DFT results

[HSE06@PBE] MgCd4Zn3O8 [Pm], +1.2% uniaxial strain along [001]: calculated lowest direct bandgap = 1.781 eV
[PET-OMat-S (machine-learned potential)] ZrGeN₂ [#166]: V/N = 13.2 Å3/atom